Calculated properties

Formula  Space group  Functional  Remark  Magnetic moment [μB per atom]
WCuRbS4  I-4  r2SCAN meta-GGA  -  0.00
Na3Ni10O20  P2/m  r2SCAN+rVV10  the magnetic order is undecided  0.00
Be2Os  Pnma  r2SCAN meta-GGA  -  0.00
Au3Gd  Fm-3m  GGA-PBE  -  1.76
AlLiP2S6  P312  r2SCAN+rVV10  -  0.00
CuI2  P-3m1  r2SCAN+rVV10  -  0.33
K3InAs2  Ibam  r2SCAN meta-GGA  -  0.00
alpha-silver orthovanadate  -  r2SCAN meta-GGA  -  0.00
BiAc2As  R-3m  r2SCAN+rVV10  -  0.00
Li4Ga3H16B  Pmm2  r2SCAN meta-GGA  -  0.00
CrScF6  P2_1/c  r2SCAN+U  -  0.00
CaNi2Si2  P4/nmm  r2SCAN meta-GGA  -  0.00
C3N2Cl2O2  C2/m  r2SCAN+D4  -  0.00
PtIr2Mn5N  P4/mmm  r2SCAN meta-GGA  -  0.00
MnBa2Si2O7  P-42_1m  r2SCAN+U  the magnetic order is undecided  0.00
TaTlCs2S4  Cmc2_1  r2SCAN+rVV10  -  0.00
NH5P2  C2/c  r2SCAN+D4  -  0.00
NbTaS  P4/nmm  r2SCAN+rVV10  -  0.00
HfH2P2O6  P-3  r2SCAN+rVV10  -  0.00
VInBr3  Cmcm  r2SCAN+rVV10  -  0.00
CoF3 (cobaltic fluoride)  P4_2/mnm  r2SCAN+U  -  0.00
CeNa2I6  R-3  r2SCAN+rVV10  -  0.00
LaIrPtSi2  I4mm  r2SCAN meta-GGA  -  0.00
NbRbB2O6  Pmn2_1  r2SCAN meta-GGA  -  0.00